Calculated properties

r²SCAN+U predicts that RbMnF4·H2O [C2/c] has a ΔEf of -2.34 eV atom⁻¹. r²SCAN+rVV10 predicts that K6HgO2 [P-31m] has an imaginary dielectric function ε2 (interband only) at 0.5 eV of 21, an imaginary dielectric function ε2 (interband only) at 0.75 eV of 11, an imaginary dielectric function ε2 (interband only) at 1 eV of 2.9, an imaginary dielectric function ε2 (interband only) at 1.25 eV of 0.24, an imaginary dielectric function ε2 (interband only) at 1.5 eV of 1.5 and an imaginary dielectric function ε2 (interband only) at 2 eV of 2.4. DFT (r2SCAN) predicts that Ag3Bi3NpS8 [R-3m] has an energy above the convex hull of 8 meV/atom, a crystal binding energy relative to isolated atoms of 3.52 eV atom⁻¹ and a ρ of 6.80 g/cm^3. DFT (r2SCAN) predicts that Ti4AgIn [Cmmm] has a plasma frequency of 3.24 eV, a vF,rms of 3.45 ×10⁵ m/s, a ρ·λ of 18.7 ×10⁻¹⁶ Ω m², a minimum plasma energy ħω_p of 3.17 eV, a maximum plasma energy ħω_p of 3.30 eV and a figure of merit ρλ along the optimal transport axis of 16.6 ×10⁻¹⁶ Ω m². DFT (r2SCAN) gives PaTc2Al [P4/mmm] an ε′(633 nm) of 7.9 and an imaginary relative permittivity (2nk) at 633 nm of 22. r²SCAN+rVV10 shifted to the HSE06 gap gives Rb2KAgO [P4/mmm] a refractive index n (λ → ∞) of 2.16, a high-frequency dielectric constant ε∞ of 4.67, a n at 589 nm of 2.22, a long-wavelength Δn of 0.037, a birefringence at 589 nm of 0.038 and a lowest photon energy with direct absorption coefficient α_dir ≥ 1 μm⁻¹ of 1.18 eV. DFT (r2SCAN) gives Y6NiSe3S2 [C2/m] an electron occupation of the 4d subshell per yttrium atom of 2.1, an electron occupation of the 3d subshell per nickel atom of 8.8, a DOS-weighted average of E − EF over occupied Ni 3d states of -2.13 eV, an electron occupation of the 4p subshell per selenium atom of 4.7, a DOS-weighted average of E − EF over occupied Se 4p states of -4.62 eV and an electron occupation of the 3p subshell per sulfur atom of 4.7. DFT (r2SCAN) gives GdPaRu2 [P4/mmm] an ε′(633 nm) of 5.8 and an imaginary relative permittivity (2nk) at 633 nm of 22. DFT (r2SCAN) gives Ir2Zn3Ga [C2/c] a R(450 nm) of 40 %, a R(550 nm) of 43 %, a R(633 nm) of 50 % and a R(650 nm) of 52 %. r²SCAN+rVV10 gives Rb3Bi2NpSe6 [C2/m] an electron effective mass of 0.67 m_0. r²SCAN+rVV10 predicts that Ca[B(OH)4]2 [P-1] has an electron effective mass m* (in-plane) of 0.56 m_0, an electron DOS effective mass of 0.54 m_0, an effective conduction band density of states (300 K) of 9.8e+18 per cm³, an energy of the next conduction band above the lowest one of 1.48 eV, a mh of 4.1 m_0 and an in-plane hole effective mass of 3.4 m_0. r²SCAN+rVV10 gives SnSb2Te3 [P-3m1] a N(EF) including spin-orbit coupling of 0.49 per eV per atom. DFT (r2SCAN) predicts that BaPt2P2 [P4/nmm] has a principal EFG component Vzz at the Ba site of -5.32 ×10²¹ V/m², a η of the EFG at Ba of 0.00, a Ba quadrupolar coupling magnitude of 30.3 MHz and a highest ν_NQR(Ba) of 15.2 MHz. r²SCAN+U+rVV10 predicts that Mn2PtBr8 [C2/m] has a magnetic moment per atom of 0.00 μB per atom. DFT (r2SCAN) predicts that La3Ge3Si [Imm2] has a DOS(EF) of 0.50 per eV per atom. DFT (r2SCAN) predicts that ScHfRuGa [P4mm] has an imaginary dielectric function ε2 (interband only) at 3 eV of 19 and an imaginary dielectric function ε2 (interband only) at 5 eV of 13.